Simulation summary

| compound | space group | system | method | result | experiment |
|---|---|---|---|---|---|
| MgO (magnesium monoxide) | - | (110) surface, 10.5 Å thick film | PBE+D3(BJ) | E_vac − E_CBM 2.64 eV | MgO (Fm-3m): electron affinity 1.2 eV |
| Si4GeC3 | P-43m, #215 | neutral carbon monovacancy (V_C), 32-atom cell, chemical potentials of the pure elements | GGA-PBEsol | defect formation energy -1.09 eV | - |
| Mg2Cd2HgTe2Se3 | P1 | - | r²SCAN | density ρ 5.255 g/cm3; mean NN distance 2.647 Å; lattice parameter a 6.258 Å; lattice parameter b 7.630 Å; c-axis lattice parameter 7.673 Å; average nearest-neighbor distance around Te (CN = 4) 2.802 Å | - |
| ZrSn3Si4S2O14 | Pm, #6 | - | GGA-PBE | hole effective mass (harmonic mean over directions) 1.255 m_e; ΔE_mix vs. Cm Zr2Si2SO7 and Cm Sn2Si2SO7 -14.91 meV/atom | - |